{"formula": "rhombohedral La₂PbTiO₆", "sg": "R3", "case": "F substitutional on O (FO) (site 1 of 2), 1/24 substitution", "xc": "GGA-PBEsol", "total magnetic moment per cell [Bohr magnetons]": 1, "highest spin magnetic moment among all atomic sites [Bohr magnetons]": 0.120}
{"formula": "monoclinic Rb₂Li₂ThO₄", "sg": "C2/m", "case": "N substitutional on O (NO) (4-fold site), 1/16 substitution", "xc": "SOGGA", "total magnetic moment per cell [Bohr magnetons]": 1.002, "highest spin magnetic moment among all atomic sites [Bohr magnetons]": 0.497}
{"formula": "chalcopyrite-type CuPN₂", "case": "Hf substitutional on Cu (HfCu), 1/10 substitution", "xc": "AM05", "remark": "doubtful: the moment doesn't fit the electron count, so bands are partly filled on this k-mesh", "total magnetic moment per cell [Bohr magnetons]": 1.965, "highest spin magnetic moment among all atomic sites [Bohr magnetons]": 0.749}
{"formula": "triclinic FePO₄", "sg": "P1̄", "case": "neutral missing O atom (VO) (site 1 of 4), simulation box of 36 atoms", "xc": "GGA-PBEsol", "total magnetic moment per cell [Bohr magnetons]": 0.000, "highest spin magnetic moment among all atomic sites [Bohr magnetons]": 3.786}